Calculated properties

DFT (PBEsol) gives a sheet of In5GaTe4Se2 (+3% biaxial strain in its plane) an electron affinity (EA) of 4.37 eV.
DFT (PBEsol) predicts that a nanosheet of tin sulfide (SnS2) (+0.75% biaxial strain in its plane) has an electron affinity (EA) of 5.39 eV.
DFT (PBE) gives a nanosheet of ZrSSe (+2% biaxial strain in its plane) (remark: doubtful) an electron affinity (EA) of 5.11 eV.
hybrid DFT (HSE06) gives a sheet of GeSb2Te4 (+1% biaxial strain in its plane) (remark: doubtful) an electron affinity (EA) of 4.37 eV.
HSE06@PBE predicts that a sheet of MoSSe (-1.5% uniaxial strain in its plane, at right angles to a shortest lattice vector) (remark: doubtful) has an electron affinity (EA) of 3.90 eV.
DFT (LDA) predicts that a nanosheet of magnesium yttrium hydride (MgY2H8) has an electron affinity (EA) of 4.43 eV.
DFT (PBE) predicts that a nanosheet of In2Ga2SSe3 (+2.4% biaxial strain in its plane) (remark: doubtful) has an electron affinity (EA) of 4.85 eV.
DFT (LDA) predicts that a nanosheet of ordered Ge0.5Sn0.5Se2 (+1.6% biaxial strain in its plane) has an electron affinity (EA) of 5.95 eV.
WC predicts that a sheet of Ga6TeS2Se3 has an electron affinity (EA) of 3.63 eV.
DFT (LDA) predicts that a nanosheet of ordered W0.5Mo0.5S2 (+4% biaxial strain in its plane) has an electron affinity (EA) of 4.82 eV.
LAK gives a nanosheet of MoSeTe (-3% uniaxial strain along a shortest lattice vector) (remark: doubtful) an electron affinity (EA) of 3.27 eV.
DFT (LDA) predicts that a sheet of GeBiSbTe4 has an electron affinity (EA) of 4.48 eV.
HSE06@PBE predicts that a nanosheet of indium sulfide (InS) has an electron affinity (EA) of 4.12 eV.
DFT (PBE) gives a sheet of In3GaTe4 an electron affinity (EA) of 4.13 eV.
DFT (PBE) gives a nanosheet of ordered WS1.5Se0.5 (+1.5% uniaxial strain along a shortest lattice vector) (remark: doubtful) an electron affinity (EA) of 3.47 eV.
PBE+D3(BJ) gives a sheet of PbO (+2% uniaxial strain along a shortest lattice vector) an electron affinity (EA) of 2.09 eV.
HSE06@PBE gives a nanosheet of ordered W0.75Mo0.25Se2 (on the lattice of W3MoS8) an electron affinity (EA) of 3.29 eV.
PBE+D3 predicts that a nanosheet of magnesium lead oxide (MgPbO2) (remark: doubtful) has an electron affinity (EA) of 1.34 eV.
DFT (PBE) predicts that a nanosheet of HfTiS2Se2 (+3% biaxial strain in its plane) (remark: doubtful) has an electron affinity (EA) of 5.43 eV.
LAK gives a sheet of B2PN (+1.6% uniaxial strain along a shortest lattice vector, other dimensions held) an electron affinity (EA) of 2.98 eV.
WC gives a nanosheet of SnSSe (remark: doubtful) an electron affinity (EA) of 5.78 eV.
HSE06+D3(BJ) gives a nanosheet of GeSSe (-1% biaxial strain in its plane) (remark: doubtful) an electron affinity (EA) of 5.60 eV.
DFT (PBE) gives a nanosheet of AlBSb2 an electron affinity (EA) of 4.13 eV.
SCAN gives a sheet of As2S3 (+2% uniaxial strain in its plane, at right angles to a shortest lattice vector) an electron affinity (EA) of 3.86 eV.
DFT (PBEsol) gives a nanosheet of ZrNCl (+1.5% uniaxial strain in its plane, at right angles to a shortest lattice vector, other dimensions held) an electron affinity (EA) of 4.79 eV.
DFT (PBEsol) predicts that a nanosheet of lead tin oxide (PbSn3O4) (-1.2% uniaxial strain along a shortest lattice vector) (remark: doubtful) has an electron affinity (EA) of 2.12 eV.
PBE+D3(BJ) gives a nanosheet of BN an electron affinity (EA) of 1.27 eV.
DFT (PBE) predicts that a sheet of SnSe (-1% biaxial strain in its plane) (remark: doubtful: the k-points may have missed a band edge, or a crossing of bands) has an electron affinity (EA) of 3.28 eV.
DFT (r2SCAN) gives a nanosheet of tin oxide (SnO) (-1.2% biaxial strain in its plane) an electron affinity (EA) of 2.40 eV.
HSE06@PBE gives a sheet of In6TeS2Se3 (-1.2% biaxial strain in its plane) (remark: doubtful) an electron affinity (EA) of 4.02 eV.
DFT (PBE) gives a sheet of CaSnO2 an electron affinity (EA) of 1.97 eV.
DFT (PBEsol) gives a sheet of CdPbO2 (+1% biaxial strain in its plane) (remark: doubtful) an electron affinity (EA) of 2.45 eV.